Simulation summary

Q: What does r2SCAN give for PtGaGe [F-43m]?
A: The formation energy is -0.5 eV/atom.